DFT results

Compound  Space group  Case  Method  Remark  Result
shorted MIM capacitor with a wurtzite AlN(0001) dielectric and Al(110) electrodes  -  8-cation-layer film, fcc Al electrodes strained to the film's lattice, monodomain, sharp interfaces  PBEsol on r2SCAN+rVV10 geometries  the same calculation in r2SCAN+rVV10 missed its lab check; includes any change in the interface's bonding  change in electron Schottky barrier height on polarization reversal (P away from minus toward the electrode) -0.04 eV
the reaction cyclo[CH2CH2CH2CH2CH2CH]* → cyclo[CH2CH2CH2CH2CHCH]* + H* on Mo/N-terminated β-Mo2N(001)  -  -  optB88-vdW//rev-vdW-DF2  not checked against measurements  energy change of the surface reaction, each species adsorbed on its own 0.00 eV
Gd-doped antipolar orthorhombic Pbca Hf0.5Zr0.5O2 with 6.25% Gd on the cation sites and 1.56% charge-compensating O vacancies on the O sites  -  on a (001) polar-phase template at -1% epitaxial strain, in its own energetically favored orientation, one Hf15Zr15Gd2O63 quasirandom configuration  r2SCAN+rVV10  -  cell volume divided by the number of cation sites 33.44 Å³; σin-plane, mean (+ tensile, − compressive) -3.1 GPa
Si(100)-(2×1), with one H on each dimer atom  -  reaction Si-H* + TiI4 → Si-I* + TiHI3, 1.18 nm² cell  r2SCAN+rVV10  -  d(Si–I) of the new bond in the product 2.48 Å
gas-phase reaction HF + SiH3OSiOSiH3 → SiHF(OSiH3)2  -  second reactant: a molecular model of a twofold Si, which is a silylene; surface modeled: silica  ωB97M-V//ωB97X-D3(BJ)  not checked against measurements  activation enthalpy at 298 K relative to the separated reactants on the singlet surface 63.4 kJ mol⁻¹
amorphous In-Ga-Zn oxide (In:Ga:Zn = 4:2:3)  -  Zn atom (bonded to 4 O at 1.89 to 2.09 Å), defect-free, quenched sample 6  r2SCAN  such values missed their lab check; a learned potential made the glass  ⁶⁷Zn quadrupole coupling constant (C_Q) 19.6 MHz; η (EFG) 0.54
Si(001)-(2×1) with H on the surrounding sites and one Ge atom in the nearest non-bonded equivalent top-layer site  -  reaction SiH2Cl2(g) → SiH2Cl* + Cl* (dissociative adsorption) at the two atoms of one dimer (bare Si and bare Si), surface cell area 2.36 nm²  HSE06-D3(BJ)//r2SCAN+rVV10 with a CCSD(T) cluster correction  r2SCAN+rVV10 missed its lab check on barriers  activation energy from the adsorbed state 0.12 eV; saddle-point energy relative to the separated reactants -0.28 eV; Ea,rev 2.07 eV; effective energy barrier (largest climb from any state to any later state on the path) 0.12 eV
monoclinic hafnia  -  substitutional phosphorus on the oxygen site (PO), on O bonded to 3 Hf at 2.08 Å on average, magnetization 0 μB per cell at charge +3 and 1 μB per cell at charge +2, not the lowest-energy form at charge +3  HISS  it has rearranged away from the named sites; one charge is never the lowest (negative U); one vibration describes it poorly; the host also self-traps holes; such values missed their lab check  photoluminescence linewidth at 0 K for recombination of a valence-band hole with the defect in charge state +2 0.42 eV
gas-phase reaction WF6 + SiH3OH → W(OSiH3)F5 + HF  -  second reactant: a molecular model of a lone silanol, in its smallest model; surface modeled: silica  ωB97X-D3(BJ)  -  entropy change from separated reactants to the transition state on the singlet potential energy surface at 298 K and 1 bar -163.7 J/(mol K); vibrational zero-point component of Δ‡H on the singlet PES referenced to the separated reactants 0.0 kJ mol⁻¹
a-InGaZnO (In:Ga:Zn = 1:1:2)  -  O atom (bonded to 2 In and 2 Zn; 3.07 Å from the defect) at an O vacancy (charge +2; the missing O was bonded to 1 In and 3 Zn; nearest metals In at 2.1 Å, Zn at 2.3 Å, Zn at 2.5 Å, Zn at 2.8 Å and Ga at 3.4 Å)  r2SCAN  not checked against measurements; a learned potential made the glass; without the cell's charged background, about 0.2 eV higher per unit of positive charge; with the core hole its sign may differ  initial-state ΔBE(O 1s) vs. the O mean in the defect-free film -0.23 eV; defect-induced initial-state shift in the O 1s binding energy of the same atom -0.07 eV
amorphous SiO2 with 4.1 OH per 100 Å² of surface  -  reaction [C2H3O2]* + MoOCl4 → Cl* + [C2H3O2]MoOCl3 at a full inhibitor layer of acetic acid (bound by AcOH + OH* → C2H3O2* + H2O; 3.4 per nm²), 1.45 nm² surface unit cell  rev-vdW-DF2//r2SCAN+rVV10  not checked against measurements; an unconfirmed saddle; one patch of a glass that a learned potential made; the slab has a lower form  ETS − E(separated reactants) 0.86 eV; activation barrier from the adsorbed state 1.72 eV
reaction CCHCHCHC* → CHCHCHC* + C* on Si-terminated hexagonal MoSi2(10-11)  -  -  harmonic transition-state theory on optB88-vdW//rev-vdW-DF2  the same calculation in rev-vdW-DF2 missed its lab check on barriers; the saddle has no imaginary mode on a rigid slab; the surface itself rearranges; the barrier may be too low, as DFT didn't follow the whole path  log10 of the forward rate constant in s⁻¹ at 200 °C -4.6; log10 of the forward rate constant in s⁻¹ at 300 °C -1.6; log10 of the forward rate constant in s⁻¹ at 400 °C 0.5; log10 of the site-normalized backward rate constant in s⁻¹ at unit coverages, 300 °C 1.6
amorphous InGaZnO4 of low density (4.75 g/cm³)  -  Ga atom (bonded to 4 O; 3.27 Å from the defect) at an O vacancy (charge +2; the missing O was bonded to 1 In, 1 Ga and 1 Zn; nearest metals Zn at 1.7 Å, In at 2.3 Å, Ga at 2.3 Å, Ga at 3.3 Å and Zn at 3.5 Å)  HSE06 on r2SCAN geometries  such values missed their lab check; a learned potential made the glass  ⁷¹Ga C_Q 22.2 MHz
copper (111) surface, bare before adsorption, with 1.5 × 10¹⁴ I atoms/cm² adsorbed  -  reaction HI(g) → I(surface) + 1/2 H2(g), surface unit cell of 0.66 nm²  r2SCAN+rVV10  this method missed its lab check  mean differential reaction energy over the range from zero to this coverage -2.00 eV
single Zn atom on S-deficient freestanding monolayer 1T-HfS2, one S atom removed from the top surface  -  deposited from above, final relaxed position  r2SCAN+rVV10  -  Bader charge of Zn 0.08 e; Hirshfeld magnetic moment of Zn 0.00 μB; N↑ − N↓ 0 μB; shortest zinc–hafnium distance 3.02 Å
CoAl  Pm-3m  free-standing 0.85 nm diameter [110] nanowire, 20 atoms per repeat, as Al10Co10  PBEsol  -  N(EF) 1.01 states/(eV atom)